First-principles data

At the ωB97M-V//ωB97X-D3(BJ) level, gaseous V(OH) (name: hydroxovanadium) (remark: not checked against measurements) shows a vertical ionization energy of 6.86 eV, an adiabatic ionization energy of 6.73 eV, a vertical electron affinity of 0.72 eV, an adiabatic electron affinity of 0.76 eV and an anion vertical detachment energy of 0.78 eV.
At the transition-state theory on rev-vdW-DF2//r2SCAN+rVV10 level, the reaction PH3 → PH2* + H* on non-crystalline Al₂O₃ with 7.2 surface OH groups per square nanometer (1.11 nm² supercell, gas pressure 10 Pa) (remark: this method missed its lab check on sticking probabilities; includes a surface proton's move; one patch of a glass that a learned potential made; the slab has a lower form; with estimated vibrations) shows a log10 of the rate constant of the reaction from the adsorbed state in s⁻¹ (250 °C) of -8.7.
According to RPBE//rev-vdW-DF2, the reaction BC* → B* + C* on Al/Sc-terminated Al3Sc(111) (remark: not checked against measurements; the surface itself rearranges; an adsorbed atom has sunk below the surface) has a reaction energy (each species adsorbed separately) of 0.42 eV.
At the rev-vdW-DF2 level, the band of the O-H stretch of hydrogen-bonded OH bonded to Si (the lower in wavenumber of 2 such; one mode per cell) on amorphous SiO₂ surface carrying 4.1 × 10¹⁴ OH/cm² (cell area 1.5 nm²) (remark: such values missed their lab check in r2SCAN+rVV10; one small patch, and a learned potential made the glass) shows a harmonic wavenumber of 3288 cm-1.
At the HSE06 level, the O-site F dopant in low-density a-InGaZnO₄ (4.75 g/cc) (avg. of 4 sites, 1 In + 1 Ga around the defect anion, EF = E_CBM, vs. ½F₂ and ½O₂) (remark: a learned potential made the glass; not checked against measurements) shows a formation energy (charge +1) of -0.39 eV.
According to transition-state theory on r2SCAN+rVV10, the reaction Hf(MeCp)2Me(OMe) → Hf(MeCp)2(OMe)* + Me* (Hf(MeCp)2Me(OMe) = methoxo(methyl)bis(methylcyclopentadienyl)hafnium) at a full inhibitor layer of acetylacetone (enol) (bound by Hacac → C5H7O2* + ½ H2; 2.7 per nm²), less one molecule per cell, on bare W(110) (1.48 nm² cell, gas at 10 Pa) (remark: not checked against measurements; no saddle was found; the products lie above the transition state; with estimated vibrations) has a log10 of the forward rate per site in s⁻¹, ignoring the reverse reaction (250 °C) of 1.4.
According to harmonic transition-state theory on r2SCAN+rVV10//rev-vdW-DF2, decomposition of adsorbed Al(C₂H₅)₂Cl to adsorbed Al(C₂H₅)Cl and adsorbed C₂H₅ on Al-terminated θ-CuAl₂(001) (remark: the same calculation in rev-vdW-DF2 missed its lab check on barriers) has a log10 of the forward rate constant in s⁻¹ (200 °C) of 8.7, a log10 of the forward rate constant in s⁻¹ (300 °C) of 9.2, a log10 of the forward rate constant in s⁻¹ (400 °C) of 9.5, a log10 of the backward rate constant in s⁻¹ (300 °C, per site at unit coverages) of 9.2 and a log10 of the reaction probability per collision from the gas (300 °C) of 0.0.
At the PBE0-D3(BJ)//ωB97X-D3(BJ) level, gaseous TiCp⁻ (triplet, anion of: (cyclopentadienyl)titanium) (remark: a ground state's spin is unsure) shows an electronic energy of the quintet relative to the triplet of -0.04 eV.
According to RPBE//rev-vdW-DF2, the surface reaction CH₃C(O)₂CHC(CH₃)O(ads) → acac(ads) + O(ads) on Ru(10-15) (acac: acetylacetonate) (remark: not checked against measurements) has a reaction energy (each species adsorbed separately) of -1.57 eV.
At the r2SCAN level, an Al(Si) center in titanium silicon carbide (Ti₃SiC₂) in P6₃/mmc, hexagonal (remark: not checked against measurements) shows a solution energy (against bulk Al and bulk Si) of 0.24 eV.
According to r2SCAN+rVV10, BCl₃/GaN(0001) with OH and H₂O on the top-layer Ga atoms in a 3:1 ratio (associative (non-dissociative) adsorption at 0.95 nm⁻²) (remark: the slab has an unscreened polarization field; the surface is metastable, as it has a lower form; at best metastable, as a reacted form is lower in r2SCAN+rVV10; a bond of the surface opens) has a shortest bond from adsorbate B to surface O of 1.35 Å, a shortest hydrogen bond (O-H···Cl, from the surface's H to the acceptor) of 2.02 Å and a largest change in B-Cl bond length on adsorption of 0.213 Å.
According to scalar-relativistic r2SCAN, a neutral Mn atom interacting with a neutral Hg atom in vacuum (most stable electronic state found, plus sign indicates excess positive charge on the Hg side) has a dipole moment (2.2 Å apart) of 1.18 D, a dipole moment (2.4 Å apart) of 1.01 D, a dipole moment (2.6 Å apart) of 0.77 D and a dipole moment (2.8 Å apart) of 0.51 D.
According to HSE06-D3(BJ)//r2SCAN+rVV10, the reaction In (adatom) + Si (top layer) → In (top layer) + Si (adatom) (an adatom's exchange into the top layer) on adsorbate-free Si(001)-(2×1) strained biaxially by −1.5% in the surface plane (2.29 nm² surface cell) (remark: not checked against measurements) has a reaction energy of 1.07 eV.
According to PBEsol, randomly placed interstitial O atoms in tantalum disilicide (TaSi₂) in P6₂22, hexagonal (concentration of 12.2 per 100 host sites) (remark: the interstitials may not be on their most stable site) has a density of states at the Fermi level of 0.31 states/(eV atom).
At the transition-state theory on r2SCAN+rVV10 level, butanethiol adsorbed on clean copper (100) surface (1.01 nm² supercell) shows a Arrhenius activation energy of molecular desorption (250 °C) of 1.18 eV, a log10 of the prefactor of molecular desorption in s⁻¹ (250 °C) of 17.3, a log10 of the rate constant of molecular desorption in s⁻¹ (150 °C) of 3.2, a log10 of the rate constant of molecular desorption in s⁻¹ (250 °C) of 5.9, a log10 of the rate constant of molecular desorption in s⁻¹ (350 °C) of 7.8 and a log10 of the rate constant of molecular desorption in s⁻¹ (450 °C) of 9.0.
According to a collision-limit estimate on r2SCAN-D4//PBE0-D3(BJ), the gas-phase reaction Fe(C6H6)(chd) → Fe(C6H6) + chd (chd: 1,3-cyclohexadiene) (remark: not checked against measurements; the functionals disagree widely) has a log10 of an upper bound on the high-pressure rate constant in s⁻¹ (200 °C) of -9.6, a log10 of an upper bound on the high-pressure rate constant in s⁻¹ (300 °C) of -4.4 and a log10 of an upper bound on the high-pressure rate constant in s⁻¹ (400 °C) of -0.8.